DFT results

crystal  space group  theory  volume [Å³/atom]
AlGa2AsSb2  P3m1  DFT (PBEsol)  26.8